formula; symmetry; system; method; result
ordered Ta0.25Nb0.75P; P1; V_P[0] defect (site 1 of 4), simulation box of 24 atoms; PBEsol; "mean radial displacement of the defect's first coordination shell (positive outward) 0.013 angstrom; max. displacement of host atoms 0.043 angstrom"
V2Mn; P-3m1; Fe_Mn defect, substituted fraction x = 1/9; PBEsol; DOS within ~0.4 eV of EF 0.836 states/eV per atom
Al3GaP3As; P1; -; PBE+D3; calculated band gap 1.58 eV
ReSSe; -; free-standing 2D crystal; PBEsol; DOS within ~0.4 eV of EF 0.569 states/eV per atom
TiTaSi4; F222; Ga_Si defect (10-fold site), substituted fraction x = 1/24; PBEsol; substitution energy E_sub 0.42 eV
FeSi-type OsSi; P213; V_Si[0] defect, simulation box of 32 atoms; LDA; calculated occupied-unoccupied gap 0.000 eV
CsRbPtCl6(110) surface; F-43m; film thickness 14.7 Å; PBE; valence band maximum below the vacuum level 6.77 eV
ordered Mg0.5Zn0.5O(11-20) surface; R-3m; film thickness 7.6 Å; PBE; E_surf 1.72 J/m²
ordered Mg0.2Zn0.8S; -; slab cut parallel to the (11-20) plane, about 8 Å thick, orientation given in the ordered crystal's axes, with tellurium in place of the outermost sulfur; HSE06@PBE; calculated band gap 3.12 eV
CoNiSi4; Pmmn; -; PBEsol; "unit-cell edge length a 3.767 angstrom; b 5.341 angstrom; length of lattice vector c 7.545 angstrom"
YSc4N5(001) surface; I4/m; film thickness 6.9 Å; PBE; "average nearest-neighbor distance 2.224 angstrom; film thickness measured between the outermost atomic centers 4.764 angstrom; smallest interatomic separation 2.194 angstrom"
W3Ag; P2/m; neutral W vacancy (site 2 of 2), 24-atom cell; PBE; "mean radial displacement of the defect's first coordination shell (positive outward) -0.028 angstrom; max. displacement of host atoms 0.348 angstrom"
cubic spinel CdIn2O4; -; V_In[0] defect, vs. pure elements, 28 atoms/cell; PET-OMat-S (machine-learned potential); formation energy E_f 8.23 eV
Y3Au2; P4/mbm; neutral Y vacancy (14-fold site), 30-atom cell; r2SCAN; DOS within ~0.4 eV of EF 0.963 states/eV per atom
HfNbCN; P3m1; (11-20) surface, 7.7 Å film; PBE; DOS within ~0.2 eV of EF 0.610 states/eV per atom
NiS(101) surface; P42/mmc; film thickness 8.5 Å; HSE06; CBM depth below vacuum 4.68 eV